Simulation summary

When elpasolite K₂LiAlH₆ is calculated with BSE on r2SCAN, the linear dichroism of the Li K edge is 0.000 Mb and the depth of the Li K edge's first peak under the conduction band by the Bethe-Salpeter equation is 0.7 eV.

We ran BSE on r2SCAN on Li(NH₃)Cl (Cmc2₁, No. 36) and found that its linear dichroism of the Li K edge is 7.05 Mb and its depth of the Li K edge's first peak under the conduction band by the Bethe-Salpeter equation is 0.8 eV.